With GGA-PBEsol, we obtain for TaVO5 (P2/m, no. 10) (under biaxial strain of +3% in the (001) plane, other dimensions fixed) (remark: doubtful) an effective mass of electrons of 1.32 m0.

Calculations on Sr3ZrHfTiO9 (Amm2, no. 38) (under 20 GPa pressure) with DFT-LDA yield an effective mass of electrons of 0.53 m0.